Within TASK, an O DB with two Hf back bonds near the amorphous HfO2/monolayer WS2 interface (1.2 Å from interface 2 on the amorphous HfO2 side) (remark: one site in one model; a metastable level in HSE06; the defect moves or rebonds away from this site; the same calculation in HSE06 missed its lab check) is found to have a transition level above valence band of monolayer WS2 (+1/0) of 0.14 eV.